{"compound": "trigonal GaSc2N3", "space_group": "P3m1, trigonal", "system": "P3m1-ordered, unlike-pair fraction 17%", "method": "DFT (PBEsol)", "volume per atom [Å3/atom]": 13.1}